Relaxed structures from a DFT study of these cases:
- a Si vacancy with added 4 H near the interface of Si4O5N2 on Si(001)
- a Si vacancy near the interface of Si4O5N2 on Si(001)

They can include metastable forms and reference structures, such as a clean host or a free molecule. Learned potentials proposed many of the starting structures, and made any amorphous part.

A periodic cell (H10N22O54Si153, charge +1, net moment 1 μB), relaxed in r2SCAN:
239
Lattice="11.5491 0 0 0 11.5491 0 -0.5436 -0.5228 28.8671" pbc="T T T"
O 10.903 7.303 0.168
O 3.303 11.326 0.312
O 0.393 11.352 0.287
Si 10.298 11.419 0.488
Si 2.196 3.553 0.639
Si 9.291 3.85 0.589
O 5.151 6.022 0.586
Si 4.57 7.532 0.648
Si 4.944 11.249 0.622
Si 5.207 3.285 0.825
Si 9.457 7.451 1.006
Si 2.268 7.59 1.004
Si 1.843 11.351 1.108
Si 9.555 1.788 1.807
O 5.55 8.072 1.834
Si 5.467 5.239 2.035
Si 1.781 5.525 2.002
Si 9.542 9.586 1.953
Si 5.485 1.455 2.129
Si 1.831 1.826 2.219
Si 9.357 5.524 2.238
Si 5.527 9.662 2.282
Si 1.812 9.424 2.368
Si 7.579 1.722 3.258
Si 11.348 1.861 3.402
Si 7.374 5.615 3.423
Si 11.395 5.563 3.415
Si 7.609 9.659 3.384
Si 3.635 5.562 3.489
Si 11.332 9.46 3.503
Si 3.691 1.727 3.617
Si 3.68 9.569 3.731
Si 7.489 3.654 4.726
Si 7.489 7.62 4.701
Si 7.577 -0.061 4.814
Si 11.372 3.708 4.846
Si 11.349 7.502 4.799
Si 11.357 11.452 4.775
Si 3.689 3.691 4.899
Si 3.689 7.514 4.859
Si 3.634 11.452 5.041
Si 9.402 7.538 6.125
Si 1.662 -0.107 6.244
Si 9.472 -0.099 6.187
Si 1.739 3.69 6.223
Si 5.633 3.68 6.199
Si 9.409 3.708 6.15
Si 1.729 7.539 6.173
Si 5.628 7.562 6.173
Si 5.65 11.433 6.212
Si 5.64 5.632 7.538
Si 9.413 5.636 7.529
Si 1.704 9.479 7.522
Si 5.608 9.486 7.538
Si 9.44 9.481 7.498
Si 1.72 1.791 7.599
Si 5.616 1.779 7.576
Si 9.451 1.806 7.56
Si 1.74 5.635 7.564
Si 3.675 1.768 8.908
Si 7.525 1.782 8.922
Si 11.363 1.794 8.947
Si 3.692 5.642 8.903
Si 7.525 5.636 8.934
Si 11.35 5.642 8.911
Si 3.643 9.503 8.858
Si 7.53 9.49 8.892
Si 11.354 9.492 8.89
Si 3.655 7.604 10.241
Si -0.174 -0.151 10.29
Si 3.659 -0.156 10.262
Si 7.516 -0.145 10.276
Si -0.173 3.713 10.283
Si 3.684 3.69 10.252
Si 7.514 3.697 10.271
Si -0.177 7.595 10.26
Si 7.522 7.583 10.268
Si 5.571 -0.141 11.629
Si 9.439 -0.135 11.633
Si 1.772 3.677 11.628
Si 5.591 3.707 11.632
Si 9.437 3.658 11.602
Si 1.746 7.571 11.644
Si 9.456 7.609 11.612
Si 5.573 7.666 11.604
Si 1.767 -0.157 11.664
Si 9.486 5.62 12.838
Si 5.519 5.715 12.869
Si 1.743 1.767 13.038
Si 5.567 1.764 12.998
Si 9.441 1.762 13.021
Si 1.759 5.604 12.963
Si 9.421 9.523 13.018
Si 1.803 9.479 13.058
Si 5.624 9.547 13.077
Si 7.518 5.789 14.036
Si -0.205 5.426 14.251
Si -0.19 9.451 14.323
Si -0.193 1.685 14.407
Si 7.49 1.744 14.356
Si 3.674 1.823 14.408
Si 3.668 5.702 14.36
Si 3.729 9.504 14.498
Si 7.556 9.647 14.495
Si 7.339 3.871 15.279
Si -0.128 7.41 15.43
Si 7.582 7.572 15.576
Si 3.636 3.788 15.741
Si -0.191 -0.254 15.791
Si 3.717 -0.073 15.807
Si -0.275 3.561 15.809
Si 3.87 7.548 15.835
Si 7.641 0.012 16.032
H 1.178 7.395 16.14
Si 9.081 3.862 16.734
Si 5.639 4.436 16.803
Si 9.54 7.09 16.759
Si 5.85 6.782 16.93
Si 1.725 0.113 17.052
H 1.684 1.609 17.091
Si 1.703 4.128 17.055
Si 5.593 0.019 17.247
H 1.607 5.598 17.255
N 9.318 5.439 17.397
Si 9.692 -0.042 17.468
O 8.329 2.773 17.785
O 5.39 10.13 18.132
H 0.105 7.923 18.206
O 1.054 8.192 18.258
N 5.662 1.357 18.426
O 6.066 3.961 18.359
N 9.889 7.627 18.427
H 3.511 8.171 18.413
O 10.268 1.11 18.529
O 6.287 6.978 18.51
O 9.498 10.22 18.455
Si 6.928 2.604 18.607
O 2.015 3.53 18.554
Si 9.733 5.977 18.94
O 3.333 8.675 19.255
Si 1.848 -0.044 19.416
Si 9.416 8.933 19.427
O 11.156 5.404 19.458
Si 4.479 10.013 19.461
N 3.582 -0.097 19.596
Si 1.603 8.442 19.736
Si 4.568 1.338 19.802
Si 7.161 7.022 19.882
Si 10.864 1.319 20.041
N 1.048 1.453 20.022
N 7.831 8.628 20
O 7.432 2.286 20.103
Si 1.941 2.991 20.069
N 8.513 5.899 20.109
N 1.28 10.045 20.272
N 3.5 2.494 20.612
O 1.357 7.093 20.647
O 10.437 9.027 20.749
O 5.381 9.589 20.716
O 7.523 -0.352 20.769
Si 0.448 5.662 20.824
O 10.554 -0.011 20.902
O 10.166 2.512 20.89
H 6.161 6.799 20.926
O 1.357 4.283 20.969
Si 7 9.691 21.038
Si 7.074 1.15 21.226
N 5.395 1.131 21.344
Si -0.123 10.241 21.277
Si 9.022 5.626 21.735
N 10.761 5.858 22.029
H 2.961 0.454 22.1
Si 3.911 1.57 22.1
O 8.628 4.135 22.221
Si 9.274 2.655 22.266
O 8.041 1.6 22.436
O 8.092 6.688 22.527
O 7.265 9.238 22.573
O 0.424 10.449 22.779
Si 7.21 7.788 23.316
O 5.625 7.399 23.362
O 10.204 2.426 23.555
O 3.965 2.029 23.656
Si 10.968 6.16 23.729
H 1.192 4.651 23.793
O 10.825 7.747 24.069
H 7.074 4.367 24.337
N 0.864 5.454 24.317
O 3.221 8.092 24.335
Si 0.987 10.93 24.256
O 2.51 -0.057 24.384
O 9.636 5.538 24.435
Si 4.697 7.501 24.691
O 0.08 0.608 24.764
Si 3.586 1.038 24.938
N 7.835 7.743 24.906
Si 10.462 1.696 24.978
N 7.105 4.952 25.16
N 0.876 9.495 25.161
Si 8.383 6.079 25.319
Si 10.903 8.76 25.349
O 4.915 0.261 25.428
O 4.591 6.017 25.373
O 9.787 9.924 25.409
O 9.172 0.927 25.578
Si 2.2 8.509 25.552
N 5.378 8.61 25.814
O 10.9 2.848 26.002
Si 1.352 5.553 25.978
Si 7.058 8.826 26.027
N 7.268 10.546 26.012
O 3.029 1.958 26.139
Si 5.73 5.139 26.165
O 1.806 7.084 26.213
Si 8.892 11.018 26.23
O 2.482 4.475 26.398
Si 5.936 -0.087 26.661
O 10.864 7.923 26.722
O 2.97 9.387 26.654
N 5.102 3.666 26.791
N 8.872 6.149 26.94
Si 3.407 3.292 27.021
N 0.012 5.274 27.025
Si 4.462 9.096 27.174
O 6.492 1.293 27.301
Si -0.402 3.643 27.379
O 6.293 6.033 27.408
Si 10.456 6.519 27.434
O 7.461 8.376 27.539
O 9.228 11.018 27.818
Si 6.091 2.752 27.926
Si 7.625 6.791 27.946
N 5.109 10.53 27.884
O 0.742 2.827 28.164
O 4.377 7.878 28.211
O 7.462 3.439 28.443
O 9.933 3.65 28.411
H 1.205 7.323 28.518
N 3.199 2.987 28.732

A periodic cell (H10N22O54Si153, charge +2), relaxed in r2SCAN:
239
Lattice="11.5491 0 0 0 11.5491 0 -0.5436 -0.5228 28.8671" pbc="T T T"
O 10.92 7.295 0.169
O 0.405 11.348 0.3
O 3.316 11.328 0.324
Si 10.31 11.415 0.488
Si 2.209 3.551 0.637
Si 9.305 3.847 0.577
O 5.162 6.02 0.591
Si 4.585 7.532 0.649
Si 4.958 11.25 0.615
Si 5.218 3.28 0.82
Si 9.472 7.446 0.998
Si 2.283 7.592 1.003
Si 1.857 11.352 1.111
Si 9.567 1.787 1.804
O 5.554 8.068 1.848
Si 5.48 5.235 2.034
Si 1.796 5.526 2.004
Si 9.555 9.581 1.95
Si 5.498 1.454 2.132
Si 1.843 1.829 2.225
Si 9.375 5.521 2.232
Si 5.539 9.662 2.283
Si 1.828 9.422 2.375
Si 7.593 1.722 3.253
Si 11.359 1.862 3.398
Si 7.39 5.613 3.414
Si 11.409 5.563 3.409
Si 7.622 9.658 3.379
Si 3.649 5.56 3.489
Si 11.343 9.461 3.5
Si 3.705 1.727 3.618
Si 3.695 9.572 3.737
Si 7.499 3.654 4.719
Si 7.499 7.619 4.692
Si 7.588 -0.06 4.808
Si 11.383 3.711 4.84
Si 11.36 7.502 4.794
Si 11.368 11.454 4.77
Si 3.701 3.69 4.903
Si 3.7 7.512 4.86
Si 3.649 -0.092 5.049
Si 9.419 3.712 6.137
Si 9.41 7.539 6.114
Si 1.669 -0.105 6.242
Si 5.669 -0.112 6.216
Si 9.481 -0.099 6.177
Si 1.747 3.691 6.218
Si 5.648 3.68 6.198
Si 1.737 7.54 6.168
Si 5.643 7.562 6.169
Si 9.458 1.811 7.542
Si 5.649 5.632 7.534
Si 9.42 5.638 7.515
Si 1.71 9.48 7.515
Si 5.618 9.485 7.534
Si 9.447 9.484 7.485
Si 1.723 1.794 7.597
Si 5.633 1.785 7.588
Si 1.744 5.636 7.558
Si 3.649 9.506 8.849
Si 3.68 1.77 8.9
Si 7.558 1.789 8.931
Si 11.356 1.797 8.933
Si 3.698 5.639 8.893
Si 7.539 5.638 8.926
Si 11.351 5.642 8.9
Si 7.544 9.494 8.884
Si 11.355 9.495 8.878
Si 3.686 3.691 10.244
Si -0.177 7.596 10.242
Si 3.662 7.602 10.225
Si 3.656 -0.154 10.252
Si -0.189 -0.144 10.274
Si 7.526 -0.146 10.272
Si -0.181 3.713 10.271
Si 7.535 3.716 10.282
Si 7.535 7.585 10.256
Si 1.747 -0.135 11.636
Si 5.577 -0.122 11.606
Si 9.444 -0.135 11.647
Si 1.761 3.654 11.604
Si 5.599 3.698 11.615
Si 9.461 3.668 11.636
Si 1.743 7.57 11.618
Si 9.47 7.616 11.613
Si 5.585 7.671 11.579
Si 5.551 5.713 12.827
Si 1.749 5.59 12.913
Si 9.503 5.658 12.88
Si 1.724 1.764 13.042
Si 5.559 1.768 12.997
Si 9.423 1.762 13.039
Si 1.782 9.492 13.005
Si 9.419 9.507 13.036
Si 5.647 9.563 13.032
Si 7.514 5.781 14.056
Si -0.143 5.392 14.312
Si 3.683 5.627 14.261
Si -0.214 1.666 14.416
Si 7.466 1.728 14.373
Si 3.66 1.812 14.403
Si -0.156 9.467 14.362
Si 3.729 9.617 14.386
Si 7.545 9.679 14.5
Si 7.308 3.859 15.29
Si 11.192 7.402 15.373
Si 3.463 7.598 15.511
Si 7.513 7.595 15.559
Si 3.567 3.783 15.728
Si -0.205 -0.248 15.828
Si 3.703 -0.062 15.829
Si 11.23 3.519 15.848
Si 7.611 0.006 16.069
H 2.225 7.595 16.337
Si 9.028 3.842 16.768
Si 5.57 4.363 16.802
Si 9.424 7.073 16.821
H 4.533 7.518 16.757
H 1.68 1.616 17.043
Si 5.966 6.669 17.02
Si 1.716 0.118 17.07
Si 1.648 4.122 17.076
H 1.494 5.597 17.227
Si 5.563 -0.05 17.306
N 9.254 5.422 17.427
Si 9.665 -0.059 17.502
O 8.277 2.743 17.793
O 5.331 10.071 18.145
H 0.095 7.936 18.229
O 1.05 8.153 18.19
O 6.001 3.905 18.345
N 5.643 1.306 18.446
N 9.828 7.611 18.444
O 10.239 1.095 18.545
O 2.024 3.53 18.548
O 6.412 6.845 18.545
O 9.455 10.193 18.459
Si 6.881 2.56 18.632
Si 9.718 5.957 18.975
Si 1.829 -0.066 19.432
O 11.146 5.38 19.447
O 3.313 8.659 19.374
Si 9.382 8.924 19.464
Si 4.38 9.892 19.482
N 3.555 -0.133 19.597
Si 1.709 8.427 19.653
Si 4.539 1.273 19.826
N 1.028 1.451 20.009
Si 7.187 6.998 19.979
N 7.799 8.616 20.03
Si 10.848 1.306 20.065
O 7.389 2.291 20.129
Si 1.935 2.979 20.073
N 8.525 5.874 20.16
N 1.198 10.029 20.187
N 3.491 2.472 20.61
O 1.339 7.087 20.586
O 5.369 9.603 20.73
O 7.519 -0.351 20.776
Si 0.464 5.675 20.804
O 10.382 9.019 20.78
O 10.538 -0.017 20.928
O 10.135 2.506 20.891
O 1.355 4.279 20.952
H 6.133 6.775 20.964
Si 6.965 9.702 21.056
Si 7.049 1.139 21.252
Si -0.132 10.217 21.258
N 5.371 1.098 21.369
Si 9.049 5.614 21.783
N 10.784 5.849 22.033
H 2.92 0.465 22.115
Si 3.89 1.564 22.112
Si 9.261 2.644 22.282
O 8.63 4.13 22.263
O 8.019 1.601 22.455
O 8.109 6.702 22.533
O 7.26 9.248 22.59
O 0.458 10.421 22.752
Si 7.222 7.797 23.327
O 5.642 7.388 23.372
O 10.208 2.408 23.555
O 3.958 2.029 23.666
Si 10.994 6.159 23.73
H 1.243 4.677 23.782
O 10.835 7.743 24.072
Si 1.004 10.91 24.232
H 7.087 4.368 24.337
N 0.886 5.454 24.324
O 3.233 8.086 24.343
O 2.525 -0.074 24.389
O 9.653 5.54 24.431
O 0.091 0.586 24.738
Si 4.709 7.495 24.695
Si 3.591 1.028 24.942
N 7.851 7.743 24.915
Si 10.485 1.679 24.972
N 7.12 4.95 25.163
N 0.89 9.486 25.158
Si 8.399 6.077 25.318
Si 10.917 8.755 25.35
O 4.928 0.262 25.432
O 4.602 6.014 25.383
O 9.8 9.917 25.416
O 9.195 0.924 25.593
Si 2.212 8.504 25.557
N 5.392 8.607 25.819
O 10.941 2.832 25.992
Si 1.37 5.551 25.982
Si 7.072 8.824 26.033
N 7.283 10.544 26.019
O 3.039 1.944 26.152
Si 5.744 5.136 26.165
O 1.823 7.08 26.229
Si 8.908 11.013 26.232
O 2.495 4.469 26.406
Si 5.951 -0.087 26.659
O 10.88 7.918 26.726
O 2.98 9.382 26.663
N 5.115 3.661 26.791
N 8.886 6.144 26.941
Si 3.42 3.284 27.017
N 0.026 5.266 27.026
Si 4.474 9.096 27.173
O 6.512 1.289 27.308
Si -0.387 3.633 27.367
O 6.305 6.025 27.416
Si 10.471 6.514 27.432
O 7.472 8.373 27.548
O 9.24 11.01 27.825
Si 6.104 2.747 27.92
Si 7.637 6.786 27.941
N 5.121 10.531 27.886
O 0.747 2.822 28.175
O 4.399 7.886 28.224
O 9.937 3.633 28.39
O 7.463 3.443 28.456
H 1.213 7.331 28.523
N 3.211 2.984 28.735

A periodic cell (H10N22O54Si153, charge +2), relaxed in r2SCAN:
239
Lattice="11.5491 0 0 0 11.5491 0 -0.5436 -0.5228 28.8671" pbc="T T T"
O 10.899 7.301 0.169
O 0.387 11.349 0.3
O 3.299 11.327 0.325
Si 10.292 11.42 0.485
Si 2.192 3.55 0.635
Si 9.286 3.851 0.584
O 5.147 6.019 0.591
Si 4.57 7.531 0.648
Si 4.942 11.251 0.618
Si 5.203 3.282 0.82
Si 9.451 7.448 1
Si 2.266 7.588 1.002
Si 1.839 11.35 1.112
Si 9.548 1.788 1.809
O 5.547 8.071 1.838
Si 5.464 5.235 2.036
Si 1.777 5.522 2.007
Si 9.533 9.583 1.952
Si 5.484 1.456 2.132
Si 1.824 1.828 2.227
Si 9.353 5.524 2.239
Si 5.523 9.66 2.287
Si 1.806 9.417 2.373
Si 7.576 1.721 3.26
Si 11.34 1.862 3.402
Si 7.372 5.612 3.422
Si 11.389 5.561 3.414
Si 7.605 9.659 3.387
Si 3.63 5.556 3.49
Si 11.322 9.462 3.5
Si 3.688 1.725 3.617
Si 3.672 9.565 3.733
Si 7.487 3.652 4.729
Si 7.485 7.617 4.7
Si 7.574 -0.062 4.818
Si 11.347 7.502 4.798
Si 11.352 11.451 4.778
Si 3.685 3.687 4.903
Si 11.366 3.708 4.851
Si 3.686 7.507 4.86
Si 3.632 11.448 5.044
Si 9.397 7.539 6.121
Si 1.655 -0.107 6.244
Si 9.466 -0.099 6.191
Si 1.734 3.689 6.222
Si 5.631 3.679 6.199
Si 9.404 3.707 6.153
Si 1.725 7.54 6.17
Si 5.626 7.561 6.171
Si 5.648 11.433 6.214
Si 5.636 5.63 7.535
Si 9.414 5.637 7.525
Si 1.705 9.478 7.52
Si 5.606 9.483 7.535
Si 9.44 9.479 7.498
Si 1.718 1.791 7.599
Si 5.614 1.778 7.579
Si 9.45 1.804 7.566
Si 1.738 5.636 7.561
Si 3.672 1.769 8.906
Si 7.521 1.78 8.927
Si 11.361 1.795 8.948
Si 3.69 5.643 8.899
Si 7.523 5.637 8.928
Si 11.348 5.644 8.908
Si 3.642 9.505 8.854
Si 7.526 9.491 8.89
Si 11.351 9.493 8.888
Si 3.683 3.691 10.247
Si 3.654 7.605 10.233
Si -0.173 -0.151 10.288
Si 3.657 -0.156 10.258
Si 7.516 -0.152 10.279
Si -0.17 3.718 10.281
Si 7.52 3.7 10.266
Si -0.175 7.595 10.255
Si 7.526 7.581 10.262
Si 5.563 -0.138 11.63
Si 9.44 -0.134 11.63
Si 1.774 3.679 11.628
Si 5.592 3.703 11.621
Si 9.44 3.658 11.603
Si 1.747 7.574 11.641
Si 9.456 7.61 11.611
Si 5.569 7.67 11.596
Si 1.765 -0.151 11.66
Si 9.504 5.622 12.838
Si 5.54 5.713 12.846
Si 1.745 1.768 13.037
Si 5.571 1.766 12.996
Si 9.444 1.761 13.02
Si 1.769 5.61 12.954
Si 1.802 9.483 13.049
Si 9.425 9.523 13.013
Si 5.63 9.542 13.072
Si 7.525 5.789 14.033
Si -0.189 5.426 14.258
Si -0.189 9.455 14.326
Si -0.191 1.685 14.407
Si 7.493 1.746 14.356
Si 3.677 1.826 14.405
Si 3.686 5.702 14.352
Si 3.718 9.518 14.498
Si 7.558 9.656 14.495
Si 7.339 3.874 15.28
Si -0.117 7.414 15.428
Si 7.58 7.578 15.558
Si 3.635 3.79 15.74
Si -0.187 -0.252 15.792
Si 3.72 -0.064 15.812
Si -0.272 3.558 15.811
Si 3.897 7.551 15.791
Si 7.644 0.018 16.036
H 1.199 7.403 16.134
Si 9.081 3.862 16.736
Si 5.636 4.428 16.805
Si 9.54 7.088 16.765
Si 5.846 6.772 16.931
Si 1.726 0.117 17.056
H 1.679 1.613 17.084
Si 1.703 4.128 17.06
Si 5.595 0.02 17.255
H 1.609 5.599 17.254
N 9.323 5.44 17.395
Si 9.696 -0.039 17.472
O 8.33 2.772 17.781
O 5.389 10.129 18.133
H 0.125 7.92 18.202
O 1.073 8.189 18.258
N 5.664 1.359 18.426
O 6.07 3.961 18.357
N 9.89 7.628 18.423
O 9.5 10.219 18.45
O 10.271 1.113 18.528
O 6.313 6.982 18.493
H 3.542 8.147 18.461
Si 6.931 2.603 18.611
O 2.023 3.527 18.553
Si 9.737 5.977 18.943
O 3.342 8.675 19.276
Si 1.851 -0.041 19.422
Si 9.42 8.935 19.428
O 11.161 5.407 19.456
Si 4.485 10.019 19.47
N 3.584 -0.094 19.596
Si 1.607 8.442 19.743
Si 4.57 1.341 19.807
Si 7.168 7.025 19.883
Si 10.866 1.32 20.044
N 1.05 1.454 20.021
N 7.835 8.63 20
O 7.436 2.287 20.105
Si 1.944 2.992 20.072
N 8.515 5.9 20.108
N 1.282 10.047 20.271
N 3.502 2.496 20.614
O 1.358 7.094 20.65
O 10.443 9.025 20.745
O 5.389 9.595 20.721
O 7.529 -0.349 20.769
Si 0.449 5.662 20.827
O 10.555 -0.012 20.899
O 10.167 2.514 20.89
H 6.154 6.8 20.912
O 1.358 4.284 20.967
Si 7.008 9.695 21.043
Si 7.077 1.151 21.23
N 5.398 1.132 21.346
Si -0.121 10.241 21.278
Si 9.022 5.626 21.737
N 10.76 5.858 22.029
H 2.965 0.453 22.101
Si 3.914 1.57 22.104
O 8.627 4.135 22.219
Si 9.275 2.657 22.268
O 8.044 1.601 22.439
O 8.087 6.69 22.521
O 7.272 9.24 22.576
O 0.425 10.447 22.779
Si 7.21 7.789 23.316
O 5.623 7.404 23.36
O 10.207 2.43 23.556
O 3.966 2.029 23.659
Si 10.967 6.159 23.73
H 1.184 4.644 23.8
O 10.824 7.746 24.072
H 7.069 4.366 24.335
N 0.862 5.452 24.319
O 3.217 8.094 24.337
Si 0.986 10.929 24.256
O 2.509 -0.059 24.384
O 9.633 5.537 24.432
Si 4.694 7.502 24.689
O 0.079 0.607 24.762
Si 3.584 1.035 24.938
N 7.833 7.74 24.907
Si 10.462 1.695 24.976
N 7.101 4.949 25.16
N 0.873 9.495 25.165
Si 8.38 6.076 25.317
O 4.912 0.26 25.433
O 4.588 6.018 25.371
Si 10.9 8.759 25.35
O 9.784 9.924 25.409
O 9.171 0.928 25.578
Si 2.197 8.509 25.554
N 5.376 8.609 25.816
O 10.901 2.847 26.002
Si 1.349 5.554 25.979
Si 7.057 8.824 26.026
N 7.266 10.545 26.015
O 3.025 1.955 26.141
Si 5.726 5.139 26.161
O 1.802 7.085 26.216
Si 8.89 11.019 26.226
O 2.478 4.475 26.404
Si 5.935 -0.088 26.66
O 10.859 7.924 26.726
O 2.966 9.385 26.66
N 5.098 3.666 26.79
N 8.868 6.145 26.94
Si 3.403 3.29 27.017
N 0.01 5.273 27.029
Si 4.46 9.095 27.173
O 6.493 1.291 27.305
Si -0.406 3.643 27.376
O 6.287 6.03 27.409
Si 10.451 6.519 27.433
O 7.458 8.374 27.541
O 9.228 11.021 27.817
Si 6.088 2.751 27.919
Si 7.619 6.788 27.94
N 5.106 10.53 27.887
O 0.735 2.824 28.168
O 4.378 7.881 28.218
O 7.454 3.442 28.447
O 9.93 3.646 28.413
H 1.199 7.322 28.519
N 3.195 2.983 28.733

A periodic cell (H10N22O54Si153, charge +2), relaxed in r2SCAN:
239
Lattice="11.5491 0 0 0 11.5491 0 -0.5436 -0.5228 28.8671" pbc="T T T"
O 10.922 7.31 0.191
O 0.395 11.342 0.287
O 3.306 11.32 0.307
Si 10.302 11.421 0.488
Si 2.209 3.542 0.626
Si 9.31 3.853 0.591
O 5.146 6.014 0.574
Si 4.568 7.525 0.636
Si 4.947 11.245 0.617
Si 5.226 3.276 0.825
Si 9.468 7.449 1.016
Si 2.266 7.584 1
Si 1.847 11.343 1.102
Si 9.554 1.785 1.804
O 5.541 8.06 1.831
Si 9.536 9.587 1.948
Si 5.465 5.236 2.024
Si 1.777 5.514 1.99
Si 5.483 1.445 2.128
Si 1.827 1.819 2.211
Si 9.356 5.521 2.243
Si 5.518 9.652 2.274
Si 1.805 9.416 2.363
Si 7.573 1.714 3.249
Si 11.342 1.852 3.398
Si 7.364 5.612 3.41
Si 11.393 5.551 3.413
Si 7.598 9.649 3.37
Si 3.627 5.551 3.478
Si 11.322 9.453 3.499
Si 3.684 1.718 3.609
Si 3.672 9.558 3.724
Si 7.466 3.648 4.707
Si 7.469 7.612 4.688
Si 7.554 -0.075 4.796
Si 11.352 3.696 4.845
Si 3.671 7.501 4.848
Si 11.332 7.493 4.792
Si 11.337 11.444 4.772
Si 3.672 3.681 4.889
Si 3.618 11.441 5.03
Si 9.373 3.696 6.135
Si 9.375 7.523 6.11
Si 1.722 3.675 6.213
Si 5.614 3.669 6.187
Si 1.711 7.527 6.163
Si 5.609 7.548 6.16
Si 1.645 11.428 6.232
Si 5.633 11.416 6.199
Si 9.436 11.431 6.172
Si 9.382 1.788 7.537
Si 5.612 5.62 7.526
Si 9.37 5.622 7.514
Si 1.678 9.467 7.51
Si 5.58 9.468 7.526
Si 9.399 9.463 7.484
Si 1.695 1.775 7.588
Si 5.592 1.764 7.558
Si 1.71 5.621 7.551
Si 3.616 9.488 8.846
Si 3.661 1.748 8.889
Si 7.471 1.76 8.941
Si 11.301 1.771 8.882
Si 3.662 5.626 8.888
Si 7.486 5.622 8.934
Si 11.309 5.623 8.883
Si 7.492 9.465 8.89
Si 11.315 9.476 8.861
Si 3.638 -0.171 10.249
Si 11.306 -0.152 10.236
Si 3.662 3.67 10.23
Si 11.307 3.669 10.218
Si 3.612 7.587 10.228
Si 11.318 7.578 10.226
Si 7.455 -0.184 10.29
Si 7.459 3.691 10.283
Si 7.47 7.563 10.28
Si 1.705 3.604 11.526
Si 9.396 -0.159 11.616
Si 1.701 -0.14 11.575
Si 9.405 3.637 11.582
Si 1.683 7.552 11.604
Si 5.509 7.641 11.618
Si 9.42 7.597 11.602
Si 5.516 -0.207 11.675
Si 5.536 3.704 11.663
Si 1.654 5.511 12.824
Si 9.441 5.601 12.816
Si 5.431 5.72 12.927
Si 1.692 9.524 12.95
Si 1.715 1.745 12.997
Si 5.561 1.732 12.992
Si 9.389 1.741 12.999
Si 9.357 9.51 13.015
Si 5.513 9.468 13.159
Si 7.488 5.783 14.022
Si -0.232 5.441 14.218
Si 3.459 5.622 14.298
Si -0.235 9.446 14.3
Si -0.227 1.668 14.351
Si 7.468 1.736 14.381
Si 3.66 1.766 14.367
Si 3.499 9.467 14.485
Si 7.515 9.624 14.511
Si 7.331 3.883 15.287
Si 0.151 7.415 15.406
Si 2.633 7.471 15.531
Si 7.718 7.545 15.562
Si 3.65 3.736 15.712
Si -0.218 -0.243 15.782
Si 3.696 -0.106 15.821
Si 11.207 3.549 15.75
Si 7.613 -0.009 16.048
Si 9.728 7.054 16.702
Si 9.068 3.884 16.755
Si 5.627 4.476 16.8
H 4.919 7.746 16.942
H 1.67 1.71 17.016
Si 1.706 3.378 16.976
Si 6.054 6.808 17.026
H 2.984 7.265 16.969
Si 1.71 0.063 17.056
Si 5.585 -0.03 17.298
N 9.426 5.458 17.425
Si 9.681 -0.021 17.477
H 1.616 7.71 17.721
O 8.326 2.808 17.8
O 5.396 10.123 18.198
O 6.033 3.955 18.338
O 1.111 8.272 18.331
N 5.666 1.354 18.416
H 11.06 7.891 18.397
O 10.277 1.133 18.524
O 6.655 6.779 18.529
N 10.033 7.671 18.458
O 9.527 10.231 18.463
Si 6.91 2.611 18.605
O 1.964 3.651 18.556
Si 9.838 5.958 18.982
Si 1.876 -0.008 19.457
O -0.259 5.473 19.467
O 3.408 8.698 19.508
Si 9.427 9.001 19.496
Si 4.457 9.949 19.53
N 3.595 -0.088 19.595
Si 4.586 1.326 19.804
Si 1.816 8.502 19.803
Si 10.878 1.36 20.039
N 1.068 1.512 19.986
Si 7.285 6.996 19.98
N 7.865 8.64 20.029
O 7.427 2.314 20.098
Si 1.976 3.04 20.088
N 8.663 5.925 20.17
N 1.255 10.096 20.245
N 3.535 2.52 20.587
O 1.433 7.149 20.687
O 7.588 -0.319 20.779
O 10.437 9.077 20.796
O 5.442 9.667 20.778
O 10.58 0.042 20.913
O 10.179 2.559 20.875
Si 0.551 5.729 20.866
O 1.437 4.328 20.993
H 6.218 6.774 20.951
Si 7.04 9.732 21.073
Si 7.096 1.175 21.23
N 5.415 1.139 21.343
Si -0.099 10.289 21.292
Si 9.132 5.653 21.808
H 2.955 0.512 22.091
Si 3.939 1.599 22.1
N 10.858 5.882 22.068
Si 9.309 2.678 22.277
O 8.69 4.168 22.26
O 8.058 1.647 22.434
O 8.162 6.737 22.521
O 7.343 9.27 22.597
O 0.456 10.493 22.787
Si 7.269 7.818 23.336
O 5.685 7.425 23.363
O 10.257 2.41 23.541
O 4.01 2.05 23.654
H 1.225 4.636 23.85
Si 11.041 6.178 23.772
O 10.882 7.76 24.105
H 7.124 4.371 24.342
O 3.261 8.095 24.333
Si 1.024 10.956 24.273
O 2.547 -0.032 24.373
N 0.925 5.461 24.354
O 9.679 5.558 24.428
Si 4.741 7.506 24.687
O 0.122 0.629 24.802
Si 3.623 1.058 24.938
N 7.885 7.753 24.923
Si 10.492 1.709 24.987
N 7.151 4.958 25.164
N 0.917 9.516 25.168
Si 8.427 6.086 25.331
O 4.945 0.278 25.436
O 4.636 6.017 25.355
Si 10.946 8.783 25.379
O 9.825 9.942 25.419
Si 2.243 8.526 25.549
O 9.195 0.939 25.57
N 5.417 8.607 25.82
O 10.897 2.886 25.996
Si 1.398 5.576 26.016
Si 7.094 8.832 26.04
N 7.295 10.552 26.014
O 3.053 1.984 26.127
Si 5.768 5.141 26.162
O 1.84 7.112 26.229
Si 8.916 11.032 26.23
O 2.528 4.505 26.437
O 3.014 9.412 26.641
Si 5.963 -0.083 26.668
N 5.136 3.67 26.793
O 10.898 7.949 26.754
Si 3.441 3.301 27.029
N 0.047 5.292 27.048
N 8.912 6.157 26.95
Si 4.495 9.097 27.174
O 6.525 1.293 27.311
Si -0.381 3.659 27.383
O 6.324 6.039 27.406
Si 10.49 6.539 27.457
O 7.493 8.381 27.553
O 9.24 11.04 27.819
Si 6.121 2.753 27.928
N 5.136 10.53 27.89
Si 7.653 6.793 27.95
O 0.767 2.823 28.142
O 4.385 7.875 28.205
O 7.489 3.448 28.437
O 9.967 3.659 28.433
H 1.207 7.329 28.516
N 3.22 2.974 28.733
